crystal, space group, functional, result
LaMg2MnN4, Pmn21, DFT (r2SCAN), mean Bader basin volume (La) 20.6 Å³; mean Bader basin volume (Mg) 5.4 Å³; mean Bader basin volume (Mn) 8.3 Å³; mean Bader basin volume (N) 17.6 Å³
monoclinic Pb2TcF8, #12, DFT (r2SCAN), nearest neighbours (Tc–F) 1.92 Å; nearest neighbours (Pb–F) 2.36 Å
tetragonal BaMg2RhIn, #123, DFT (r2SCAN), elastic constant (C11) 107 GPa; elastic constant (C12) 20.8 GPa; elastic constant (C13) 11.9 GPa; elastic constant (C33) 163 GPa; elastic constant (C44) 14.0 GPa; elastic constant (C66) 19.7 GPa
monoclinic NaInP2O7, #14, DFT (r2SCAN), field gradient Vzz (Na) -0.93 ×10²¹ V/m²; field gradient's asymmetry (Na) 0.37; quadrupole coupling size (Na) 2.34 MHz; highest NQR line (Na) 1.20 MHz; field gradient Vzz (In) 0.71 ×10²¹ V/m²; field gradient's asymmetry (In) 0.80
rhombohedral Ba3MnNpS6, #167, r²SCAN+rVV10, energy above hull 0.0 meV/atom; cohesive energy 5.15 eV/atom; density 5.24 g/cm³; formation energy with spin-orbit coupling -2.102 eV/atom
monoclinic Cs2CdBr4, #14, r²SCAN+rVV10, distance to the next valence band 0.00 eV
hexagonal NbCrSi, #189, DFT (r2SCAN), quadrupole coupling size (Cr) 6.33 MHz; highest NQR line (Cr) 3.19 MHz
monoclinic Ba7B4S13, #15, r²SCAN+rVV10, gap slope with pressure -51.9 meV/GPa; calculated gap slope with log volume 1.97 eV; calculated least direct gap slope with log volume 1.76 eV; hydrostatic bulk modulus 37.9 GPa
tetragonal CaRuPtGe2, #119, DFT (r2SCAN), absorption of a small sphere in water (400 to 700 nm) 16 μm²/μm³; absorption of a small sphere in water (700 to 1350 nm) 6.6 μm²/μm³
tetragonal SrCaRuO4, #107, DFT (r2SCAN), mean Bader charge (Sr) 1.59 e; mean Bader charge (Ca) 1.60 e; mean Bader charge (Ru) 1.84 e; mean Bader charge (O) -1.26 e
hexagonal LaInAl, #187, DFT (r2SCAN), nearest neighbours (In–Al) 2.65 Å; nearest neighbours (La–In) 3.48 Å
tetragonal MgAl2Se4, #82, r²SCAN+rVV10, elastic constant (C16) 1.9 GPa
orthorhombic TiSi2O6, #61, r²SCAN + SOC, valence spin splitting 0.00 meV; valence spin splitting coefficient α 0.00 eV Å; conduction spin splitting 0.00 meV; conduction spin splitting coefficient α 0.00 eV Å
monoclinic LaYCo2Ge2C, #8, DFT (r2SCAN), elastic constant (C11) 204 GPa; elastic constant (C12) 43.4 GPa; elastic constant (C13) 45.5 GPa; elastic constant (C22) 205 GPa; elastic constant (C23) 88.7 GPa; elastic constant (C33) 152 GPa
rhombohedral CeOsP2, #166, DFT (r2SCAN), distance to the next valence band 0.32 eV
orthorhombic Ni2ZnP, #62, DFT (r2SCAN), field gradient Vzz (Ni) -2.14 ×10²¹ V/m²; field gradient's asymmetry (Ni) 0.57; quadrupole coupling size (Ni) 8.37 MHz; highest NQR line (Ni) 4.40 MHz; field gradient Vzz (Zn) 3.10 ×10²¹ V/m²; field gradient's asymmetry (Zn) 0.07